Simulation summary

Cu₃(OH)₂F₄ (P2₁/c, monoclinic) | r2SCAN+U | calculated band gap 2.6 eV
perovskite FeTiO3 (Pnma) | HSE | calculated band gap 2.0 eV
MgMn6Nb4O18 (P3) | HSE | calculated band gap 1.3 eV
KPF₆ (potassium hexafluorophosphate) (Fm-3m, cubic) | HSE | calculated band gap 9.5 eV
RbPH2Cl8 (P-1) | r2SCAN+rVV10 | calculated band gap 2.3 eV
CsRb3Br4 (Pm-3m) | HSE | calculated band gap 5.4 eV
C6H4Cl3NO2S (P21/c) | r2SCAN+rVV10 | calculated band gap 2.8 eV
CaPuIrO₆ (P-31c, trigonal) | HSE | calculated band gap 1.0 eV
Na₂B₂O₄(OH)₄·6H₂O (P-1, triclinic) | HSE | calculated band gap 6.5 eV
Zr₅CdPb₃ (P6₃/mcm, hexagonal) | r²SCAN | calculated band gap 0.0 eV
Bi₂MgMnO₆ (R3, rhombohedral) | HSE | calculated band gap 2.9 eV
LaMg₂Rh₂ (P4/mbm, tetragonal) | r²SCAN | calculated band gap 0.0 eV
La₂AuGaTe₅ (Cmc2₁, orthorhombic) | HSE | calculated band gap 0.5 eV
C8H8Cl2O4S (P-1) | HSE | calculated band gap 4.3 eV
Na₃Ce₃ThS₈ (R-3m, rhombohedral) | HSE | calculated band gap 3.0 eV
Sr2La3PaN6 (C2/m) | HSE | calculated band gap 1.6 eV
LaZnIn₄ (P2₁/m, monoclinic) | r²SCAN | calculated band gap 0.0 eV
Ca₂AgScTe₄ (P2/m, monoclinic) | HSE | calculated band gap 0.9 eV
RbTl₂ZnCl₅ (I4/mcm, tetragonal) | r2SCAN+rVV10 | calculated band gap 3.6 eV
Ba2EuV2O8 (R-3m) | HSE | calculated band gap 1.9 eV
CsAg₄Mn₃Cl₁₂ (R32, rhombohedral) | r2SCAN+U+rVV10 | calculated band gap 0.0 eV
Ta₇Ir₆ (R-3m, rhombohedral) | r²SCAN | calculated band gap 0.0 eV
Eu₂Ta₂O₇Cl₂ (C2/m, monoclinic) | HSE | calculated band gap 2.8 eV
Am3AsSe2 (Immm) | HSE | calculated band gap 0.0 eV